First-principles data

La2MgO6Ti [C2/m] was studied in HISS, where its calculated smallest direct gap equals 5.770 eV.